{"compound": "KAu3S2", "space_group": "C2/m, monoclinic", "method": "GGA-PBE", "avg. NN distance at the K site (12 neighbors) [angstrom]": 3.665}